Computed values

1. NTaTi (P4/nmm): r²SCAN volume per atom 13 Å³/atom
2. CoFeNi$_{2}$ (P4/mmm): r²SCAN net spin moment 1.5 μ_B/atom
3. Ba$_{5}$Bi$_{2}$OSe (P4/mmm): r²SCAN volume per atom 38 Å³/atom
4. As$_{2}$Cr$_{3}$O$_{2}$Sr$_{2}$ (I-4m2), at 8 GPa: mBEEF net spin moment 0.3 μ_B/atom